Computed values

DFT-r2SCAN predicts that triclinic Zr13Co2 intermetallic (P-1, triclinic) has a states at the Fermi level per eV per atom of its element (Zr 4d) of 0.92 and a states at the Fermi level per eV per atom of its element (Co 3d) of 0.49.
r²SCAN+U gives trigonal lithium thallium molybdenum fluoride Li2Tl3MoF9 (P-3m1, trigonal) a net moment of 0.13 μB/atom.